Computed values

## CdGeAsP (I2_12_12_1, No. 24)
DFT (r2SCAN) results
hole polaron effective mass: 0.21 m_e

## LuCrOS2 (C2/m, No. 12)
DFT (r2SCAN) results
Curie temp.: 75 K
T_ord (mean field): 122 K
Weiss temperature θW: 122 K
Dsw: 40 meV Å²
exchange stiffness constant: 0.62 pJ/m

## Co3C (tricobalt carbide) (Pnma, No. 62)
r2SCAN+SOC results
MCA constant: 0.71 MJ/m³
MAE: 0.053 meV per magnetic atom
μ₀H_a: 1.4 T
dimensionless magnetic hardness (κ): 0.74
theoretical maximum energy product: 322 kJ/m³

## Sr2Rh3Pt (R-3m, No. 166)
DFT (r2SCAN) results
principal component of the electric field gradient at the rhodium site: -3.78 ×10²¹ V/m²
ηQ(Rh): 0.22